tetragonal Ca₅Si₂Sb in I4/mcm, #140 by r²SCAN → net magnetic moment 0.0 μB per atom
Fr2AlF6 in Fm-3m by r²SCAN → net magnetic moment 0.0 μB per atom
monoclinic V₂KCs₃Br₉ in C2/m, #12 by r2SCAN+U+rVV10 → net magnetic moment 0.0 μB per atom
rhombohedral UY₃Tl₃Se₈ in R3̄m, #166 by r2SCAN+rVV10 → net magnetic moment 0.1 μB per atom
rhombohedral Mg₂Sc₂C in R3̄m, #166 by r²SCAN → net magnetic moment 0.0 μB per atom
Nb by r2SCANh → net magnetic moment 0.0 μB per atom
tetragonal MgY₂LaC in P4/mmm, #123 by r²SCAN → net magnetic moment 0.0 μB per atom
monoclinic MnOF₂ in P2₁/c, #14 by r2SCAN+U → net magnetic moment 0.0 μB per atom
BaSrZn2 in Pmc21 by r²SCAN → net magnetic moment 0.0 μB per atom
trigonal IrAlAcO₆ in P312, #149 by r²SCAN → net magnetic moment 0.0 μB per atom
orthorhombic Rb₅P₂Br₂ in Cmce, #64 by r2SCAN+rVV10 → net magnetic moment 0.0 μB per atom
triclinic RhRb₆F₁₂ in P1̄, #2 by r²SCAN → net magnetic moment 0.1 μB per atom
triclinic Ti₄O₇ in P1̄, #2 by B3LYP → net magnetic moment 0.1 μB per atom
CoNb2O6 in Pbcn by LDA (remark: in its own antiferromagnetic order) → net magnetic moment 0.0 μB per atom
tetragonal ZnCa₄Sr in P4/mmm, #123 by r²SCAN → net magnetic moment 0.0 μB per atom
orthorhombic Ba₂KO in Cmme, #67 by r2SCAN+rVV10 → net magnetic moment 0.0 μB per atom